Computed values

Crystal  Space group  Case  Functional  Remark  Result
L12 Pt₃Ni  Pm-3m, no. 221  -  N12  -  net spin moment 0.2 μB/atom
Ag₅ScF₈  C2/m, no. 12  -  M06-SX  -  computed minimum direct band gap 2.945 eV
TiAl₃  Pm-3m, no. 221  at a pressure of 12 GPa  DFT-r2SCAN  -  electronic DOS in a window of about ±0.2 eV centered on the Fermi energy 0.509 states/eV per atom; average vF 5.660 10⁵ m/s
Co₈N  Fm-3m, no. 225  -  MACE-MPA-0 (machine-learned potential)  -  Hill shear modulus 98.71 GPa; Young's modulus E in the Hill approximation 251.4 GPa; C11 285.1 GPa; C12 135.0 GPa; C44 118.5 GPa; ν_VRH 0.274
LiAgS  F-43m, no. 216  -  DFT-r2SCAN  -  crystallographic density Dx 4.584 g cm⁻³; mean nearest-neighbour distance 2.585 angstrom; unit-cell edge length a 5.970 angstrom; average S-site bond length (8 nearest neighbors) 2.585 angstrom
Ca₂MgNAs  P4/mmm, no. 123  -  optPBE-vdW  -  formation energy per atom -1.1 eV atom⁻¹
FeIr₇  Fm-3m, no. 225  at a pressure of 15 GPa  DFT-HSE06  not the ground state; without LO-TO splitting  highest optical phonon frequency at Γ 239 cm-1
Mg₃V₂O₈  Cmce, no. 64  under biaxial strain of -0.5% in the (001) plane  DFT-HSE06  -  volume per atom 11 Å³/atom